crystal	space group	method	result
NaFePO4	Pnma	r²SCAN+U	hole mass (along c) 28 m_e
CsMg2P3O10	Pbcn	DFT-r2SCAN	hole mass (along a) 4.2 m_e; hole mass (along b) 8.2 m_e; hole mass (along c) 18 m_e
PHF2	P212121	r²SCAN+rVV10	hole mass (along a) 0.51 m_e; hole mass (along b) 6.7 m_e; hole mass (along c) 7.6 m_e
orthorhombic Ga2Se3	-	r²SCAN+rVV10	hole mass (along a) 0.34 m_e; hole mass (along c) 2.0 m_e; hole mass (along b) 4.0 m_e
La2PdO4	P4/ncc	DFT-r2SCAN	hole mass (in the ab plane) 23 m_e; hole mass (along c) 0.46 m_e
La2NbO5	I4/m	DFT-r2SCAN	hole mass (along c) 0.17 m_e
Y3VO7	C2221	DFT-r2SCAN	hole mass (along a) 1.0 m_e; hole mass (along c) 2.9 m_e; hole mass (along b) 3.0 m_e
C9H8ClNO3	P-1	r²SCAN+rVV10	hole mass (at 6° from [110]) 3.5 m_e; hole mass (at 12° from [101]) 7.3 m_e; hole mass (at 20° from [1−10]) 37 m_e
C9H17NO6	P21	r²SCAN+rVV10	hole mass (at 18° from [101]) 2.8 m_e; hole mass (along [10−1]) 45 m_e
YFeO3	R-3c	r²SCAN+U	hole mass (in the ab plane) 1.2 m_e; hole mass (along c) 1.1 m_e
Ba2CuAlF9	P21	DFT-r2SCAN	hole mass (along b) 13 m_e; hole mass (at 6° from c) 13 m_e; hole mass (at 6° from the normal to the bc plane) 40 m_e
K2MgHF3	Immm	DFT-r2SCAN	hole mass (along a) 1.2 m_e; hole mass (along b) 2.2 m_e
Na6IrO6	R-3	DFT-r2SCAN	hole mass (in the ab plane) 6.5 m_e; hole mass (along c) 9.0 m_e
C10H8CdClN3O2	P-1	r²SCAN+rVV10	hole mass (at 9° from b) 1.7 m_e; hole mass (at 24° from [10−1]) 5.0 m_e; hole mass (at 12° from [101]) 10 m_e
Na5CoO2Te	P4/mmm	DFT-r2SCAN	hole mass (in the ab plane) 24 m_e
Cs3KPo2O6	P-3m1	r²SCAN+rVV10	hole mass (in the ab plane) 18 m_e; hole mass (along c) 3.0 m_e
KMnPO4	P-1	r²SCAN+U	hole mass (at 2° from the normal to the bc plane) 7.6 m_e
CaTiN2	Pna21	DFT-r2SCAN	hole mass (along b) 0.94 m_e; hole mass (along c) 1.3 m_e; hole mass (along a) 1.3 m_e
C18H16B2F8N4	P-1	r²SCAN+rVV10	hole mass (at 15° from the normal to the bc plane) 0.79 m_e; hole mass (at 19° from c) 2.6 m_e; hole mass (at 14° from the normal to the ac plane) 7.9 m_e
Na3La2AcSe6	C2/m	r²SCAN+rVV10	hole mass (normal to the ab plane) 0.81 m_e; hole mass (along a) 2.2 m_e; hole mass (along b) 2.2 m_e
KLiOsBr6	P-31c	r²SCAN+rVV10	hole mass (in the ab plane) 7.2 m_e; hole mass (along c) 6.7 m_e
Rb3Pa2UAs6	C2/m	r²SCAN+rVV10	hole mass (along b) 1.5 m_e; hole mass (along a) 1.5 m_e; hole mass (normal to the ab plane) 17 m_e
K3Ca2PaTe6	C2/m	r²SCAN+rVV10	hole mass (at 3° from a) 1.6 m_e; hole mass (along b) 1.6 m_e; hole mass (at 3° from the normal to the ab plane) 4.5 m_e
ordered W0.75Mo0.25Te0.5Se1.5	P-6m2	r²SCAN+rVV10	hole mass (in the ab plane) 0.61 m_e